Computed values

We ran transition-state theory on ωB97M-V//r2SCAN+rVV10 on the reaction O-H* + RuO4 → O-RuO3(OH)* on methylated amorphous SiO2 (a model of SiOCH), with 2.8 Si-CH3 and 1.4 OH per nm² (1.45 nm² cell, gas at 10 Pa) (remark: r2SCAN+rVV10 missed its lab check on sticking probabilities; a lower, reacted state exists; its electronic state is in doubt; one patch of a glass that a learned potential made; the product can fall back, so it assumes a further step that takes 1 s; the slab may have a lower form; with estimated vibrations) and found that its log10(net TOF / s⁻¹) at 150 °C, without competing reactions is -22.7, its log10(net TOF / s⁻¹) at 250 °C, without competing reactions is -20.8, its log10(net TOF / s⁻¹) at 350 °C, without competing reactions is -19.5 and its log10(net TOF / s⁻¹) at 450 °C, without competing reactions is -18.6.